DFT results

Crystal; Space group; System; Functional; Result
Re2Se3Te; P3m1; -; PBE+D3(BJ); "density 10.09 g/cm³; mean distance to the nearest neighbour 2.554 Å; lattice constant a 3.288 Å; lattice constant c 25.90 Å; mean distance from the Re site to its 6 nearest neighbours 2.577 Å"
AlB₃N₃P; Cm; (001) biaxial strain, ε∥ = +3%, ε⊥ = 0; GFN1-xTB (tight binding); "energy relative to the unstrained cell 19.38 meV/atom; mean in-plane stress, positive in tension 9.390 GPa"